{"compound": "phosphorus substituted for silicon at site 1 (next to 1 Ge and 3 Si) in atomic plane 3 of wide sample 10 of an amorphous Ti0.50(Si,Ge)0.50 contact on Si0.5Ge0.5", "method": "DFT-r2SCAN", "ΔV (doped − undoped) [Å^3]": -0.811, "energy remaining after the dopant is removed [eV]": 0.00080, "size of the volume change retained after the dopant is taken out [Å^3]": 0.15}